DFT results

r2SCAN+rVV10 gives β-TeI (C2/m) a ΔEf of -0.09 eV per atom. When TeI (α, P-1) is measured, the formation enthalpy is -7.91 kJ/mol (298.15 K, e.m.f.).
r2SCAN predicts that Li3Cu2O4 (#12) (remark: the magnetic order is undecided) has a maximum local magnetic moment of 0.36 Bohr magnetons, a saturation magnetization of 0.13 T, an unsigned degree of spin polarisation at EF of 100 % and an energy of the lowest non-ferromagnetic order relative to the ferromagnetic state of 1 meV per magnetic atom.
r2SCAN gives Rb2P2S6 (#71) a ρ of 2.49 g cm⁻³, a formation energy ΔEcp relative to the most competing phases of -59 meV atom⁻¹ and an energy of cohesion of 3.42 eV per atom.
r2SCAN+rVV10 gives Ti5Ni3 (P4/mmm) a ΔEf of -0.28 eV per atom.
r2SCAN predicts that Sc3Ir4Zn (Im-3m) has a mean atomic volume of 15.7 A^3/atom.
derived from AFQMC on cohesion (with the RPA's size correction) gives HgZnO2 (#166) a correlation part of the cohesive energy of 1.76 eV per atom.
the RPA on a second structure type (on r2SCAN's orbitals) gives chalcopyrite CuInSe2 (I-42d) a relative energy of the α-NaFeO2 structure type in the random-phase approximation of 151 meV atom⁻¹ and an abs(E_RPA − E_RPA(α-NaFeO2-type)) of 151 meV atom⁻¹.
r2SCAN gives Nowotny–Juza LiCdP a K0 of 59 GPa.
r2SCAN predicts that Sr3Al2Ge2 (#71) has a mean atomic volume of 28.3 A^3/atom.
r2SCAN+U gives LuWO4 (#2) a net magnetic moment μ of 0.00 μB/atom.
r2SCAN predicts that a (100)-oriented Fe3Co surface (#123) has a γ_surf of 2.66 J m-2.
r2SCAN+rVV10 gives the (100) surface of MgCoNi (Amm2) a γ_surf of 2.04 J m-2.
r2SCAN predicts that Li2O (Fm-3m) has a ΔEf of -1.98 eV per atom. Experiment gives it a formation enthalpy of -596 kJ/mol (298 K).
r2SCAN+rVV10 gives the (101) surface of Hg2GeSe4 (I-4) (remark: may be polar) a γ_surf of 0.50 J m-2.
HSE06 predicts that CaGeTe2 (#6) has a calculated min. direct gap of 1.39 eV.
diffusion Monte Carlo on cohesion (with LDA's fixed nodes) predicts that CaBePH (#156) has a DMC cohesive energy of 3.58 eV per atom.